Task: estimate the PET-MAD result for aluminum vanadate (AlVO4) (I-4) (temperature: 1200).
Answer: mean linear thermal expansion from 300 K to 1200 K in dynamics under a universal potential -11.9 10⁻⁶/K and largest less least expansion among the cell's axes, from 300 K to 1200 K, in dynamics under a universal potential 0.9 10⁻⁶/K

Q: What does PET-MAD give for LaPt3Be2 (P6/mmm) (temperature: 1200)?
A: The mean linear thermal expansion from 300 K to 1200 K in dynamics under a universal potential is 11.5 10⁻⁶/K and the largest less least expansion among the cell's axes, from 300 K to 1200 K, in dynamics under a universal potential is 3.3 10⁻⁶/K.

Task: estimate the PET-MAD result for MgCuSn (F-43m) (temperature: 1200).
Answer: mean linear thermal expansion from 300 K to 1200 K in dynamics under a universal potential 19.8 10⁻⁶/K and largest less least expansion among the cell's axes, from 300 K to 1200 K, in dynamics under a universal potential 0.0 10⁻⁶/K

Task: estimate the PET-OMat result for Dy2ScS3 (I4/mmm) (temperature: 1200).
Answer: mean linear thermal expansion from 300 K to 1200 K in dynamics under a universal potential 15.8 10⁻⁶/K and largest less least expansion among the cell's axes, from 300 K to 1200 K, in dynamics under a universal potential 1.5 10⁻⁶/K

Task: estimate the PET-MAD result for ThIr2Si2 (P4/nmm) (temperature: 1200).
Answer: mean linear thermal expansion from 300 K to 1200 K in dynamics under a universal potential 8.6 10⁻⁶/K and largest less least expansion among the cell's axes, from 300 K to 1200 K, in dynamics under a universal potential 2.3 10⁻⁶/K

Task: estimate the PET-MAD result for MoOs5Si4 (P4/mmm) (temperature: 1200).
Answer: mean linear thermal expansion from 300 K to 1200 K in dynamics under a universal potential 8.4 10⁻⁶/K and largest less least expansion among the cell's axes, from 300 K to 1200 K, in dynamics under a universal potential 0.0 10⁻⁶/K

Task: estimate the PET-MAD result for hexagonal lanthanum phosphate (temperature: 1200).
Answer: mean linear thermal expansion from 300 K to 1200 K in dynamics under a universal potential 5.6 10⁻⁶/K and largest less least expansion among the cell's axes, from 300 K to 1200 K, in dynamics under a universal potential 12.0 10⁻⁶/K